According to r²SCAN, cubic Hf2ReCu [Fm-3m] has a bulk modulus K of 178 GPa.

According to r²SCAN+rVV10, tetragonal Na2HgSiTe4(100) surface [I-4] has a specific surface energy of 0.25 J/m^2.

According to r²SCANh, triclinic Hg3Cd8CrTe12 [P1] has a calculated E_gap of 0.73 eV.

At the r²SCAN level, the (201) surface of LaGa6 [P4/nbm] shows a work function Φ of 4.06 eV.

According to the study of a defect (r²SCAN, against HSE06's band edges), sulfur at an interstitial site in monoclinic La2O2(O2) [C2/m] has an E_f(defect) at EF = (EV + EC)/2 for the most favorable chemical potentials of 9.17 eV and an interstitial formation energy at mid-gap (elemental reference) of 2.25 eV.

At the G₀W₀@r²SCAN level, 24R-carborundum shows a calculated G₀W₀ quasiparticle band gap of 2.96 eV. In the lab, it shows a band gap of 2.73 eV (24R, 8 K, exciton energy gap).

According to r²SCAN, orthorhombic SrPdIn4 [Cmcm] has a density of 7.33 g/cm3, an E_hull (compound itself excluded from the hull) of 2 meV per atom, an atomization energy per atom of 3.14 eV/atom and a D(EF) of 0.35 per eV per atom.

According to r²SCAN+rVV10, orthorhombic Si4AsTe5 [Immm] has a density of 5.72 g/cm3, an E_hull (compound itself excluded from the hull) of 331 meV per atom, an atomization energy per atom of 3.25 eV/atom and a D(EF) of 0.30 per eV per atom.

According to r²SCAN, orthorhombic AlO (aluminum(II) oxide) [Pnnm] has a density of 2.47 g/cm3, an E_hull (compound itself excluded from the hull) of 172 meV per atom and an atomization energy per atom of 5.80 eV/atom.

According to r²SCAN, the (100) surface of KNbO3 [Amm2] has an IP of 4.88 eV.

At the r²SCAN+rVV10 level, monoclinic LiMgInSe3 [Cm] shows a density of 4.09 g/cm3, an E_hull (compound itself excluded from the hull) of 21 meV per atom and an atomization energy per atom of 3.52 eV/atom.

At the r²SCAN+rVV10 level, rhombohedral Sc5SiTe4 [R-3m] shows a density of 5.20 g/cm3, an E_hull (compound itself excluded from the hull) of 13 meV per atom, an atomization energy per atom of 4.86 eV/atom and a D(EF) of 0.49 per eV per atom.

According to r²SCAN, rhombohedral Fe2Co2Al [R-3m] has a G-modulus of 106 GPa and a tensile modulus of 266 GPa.

According to r²SCAN, the (112) surface of Pt2Au13 [P-1] has a work function Φ of 5.29 eV.

According to r²SCAN+rVV10, cubic Y3Cu3Sb4(411) surface [I-43d] (remark: may be polar) has a specific surface energy of 1.33 J/m^2.

At the r²SCAN level, scheelite calcium wolframate shows a depth of the in-gap state of the self-trapped hole of 1.65 eV and a stabilisation energy of the self-trapped hole relative to the delocalised hole of 0.451 eV.

According to r²SCAN+rVV10, ScRhIn [P-62m] has a V/N of 18.4 Å^3/atom.

At the revTPSS level, orthorhombic LaRhCu [Imma] shows a formation energy per atom of -0.44 eV/atom.

According to r²SCAN, rhombohedral Ta2MnAl3 [R-3m] has a density of 9.05 g/cm3, an E_hull (compound itself excluded from the hull) of -38 meV per atom, an atomization energy per atom of 5.35 eV/atom and a D(EF) of 0.50 per eV per atom.

According to r²SCAN, Y3Ni13B2 [P6/mmm] (remark: the magnetic order is undecided) has a largest local moment of 0.49 μB, a magnetic polarization J of 0.00 T, a Fermi-level spin polarization magnitude of 0.00 % and an energy of the lowest non-ferromagnetic order relative to the ferromagnetic state of -2 meV per magnetic atom. When Y3Ni13B2 (phase not stated) is measured, the saturation moment per atom is 0.0139 μB (5 K, in 5 T, weak ferromagnetism).

According to r²SCAN, Mn2Ga2Sn [C2/m] has a minimum anti-site pair energy of -0.29 eV.

At the r²SCAN+rVV10 level, Ho6P5 [C2/m] shows a formation energy per atom of -1.72 eV/atom.

At the r²SCAN+rVV10 level, monoclinic FeTh3I3 [P21/m] shows a V/N of 33.2 Å^3/atom.

At the r²SCAN level, orthorhombic MgCu2Ga3 [Immm] shows a bulk modulus K of 89 GPa.